First-principles data

At the HSE06 on r²SCAN geometries level, an H atom (of a hydroxyl; nearest O at 0.963 and 2.13 Å; its O has Ga at 2.03 Å (which has 5 O), In at 2.22 Å (6 O), In at 2.23 Å (5 O)) at interstitial H (charge +1; as a hydroxyl; nearest metals Zn at 2.4 Å, Ga at 2.5 Å, Ga at 2.5 Å, In at 2.7 Å and In at 2.8 Å) in amorphous indium gallium zinc oxide with an atomic ratio of In:Ga:Zn = 1:4:1 (remark: such values missed their lab check, which had only other elements; a learned potential made the glass) shows a quadrupole coupling C_Q of ²H of 0.306 MHz and a field-gradient asymmetry η of 0.03.

At the r²SCAN+rVV10 on r²SCAN geometries level, one impact of a neutral 25 eV Br atom on Si(100)-2×1 fully covered by Br-Si-Si-Br dimers (incident along the normal, on a line that passes 0.93 Å from Br 2.1 Å above the top and 0.70 Å from Si at the top, slab at 0 K, at the moment of the greatest force on the projectile) (remark: not checked against measurements; one trajectory, not a mean) shows a potential energy (relative to the slab at rest and the projectile far away) of 8.85 eV.

At the HSE06 hybrid DFT level, Sc on Al's site in Al7BN8 [Cm] (an ordered alloy, on the 4b site with 4 N neighbours at a mean 1.90 Å) shows a distance from the Sc atom to its nearest neighbour, N (charge +2) of 1.99 Å, a displacement of the Sc atom from the lattice site (charge +2) of 0.58 Å, a distance from the Sc atom to its nearest neighbour, N (charge 0) of 1.99 Å, a displacement of the Sc atom from the lattice site (charge 0) of 0.09 Å, a distance from the Sc atom to its nearest neighbour, N (charge -1) of 2.05 Å and a displacement of the Sc atom from the lattice site (charge -1) of 0.15 Å.

At the rev-vdW-DF2//r²SCAN+rVV10 level, the reaction SiH2Cl2(g) → SiH2Cl* + Cl* (dissociative adsorption; SiH2Cl goes to the Ga atom and Cl to the N atom) at two top atoms that face each other across a trough (bare Ga and bare N) on clean (10-10) face of GaN (1.32 nm² cell) (remark: not checked against measurements) shows an adsorption energy before reaction (negative if bound) of -0.60 eV and a reaction energy (from the separated reactants to the product) of 1.09 eV.